Task: estimate the vdW-DF-cx result for V2MoP3 (R32) (remark: doubtful: it includes the strain energy of another functional's geometry).
Answer: energy of mixing from MoP and VP in the P-6m2 structure -12.23 meV/atom